DFT results

| Crystal | Space group | Case | Method | Remark | Ge 2p binding energy shift with respect to the pristine bulk [eV] | Ge 2p initial-state CLS vs. defect-free bulk [eV] | Final-state relaxation contribution to the Ge 2p BE shift from the perfect-lattice value [eV] |
|---|---|---|---|---|---|---|---|
| diamond-cubic Ge | Fd-3m | Be on Ge's site, at the measured lattice, charge -2, atom: Ge with 1 Be at 2.24 Å and 3 Ge at 2.46 Å, 2.2 Å from the defect | r²SCAN ΔSCF | such values missed their lab check; one k-point can split like atoms by about 0.3 eV | -0.89 | -0.92 | 0.03 |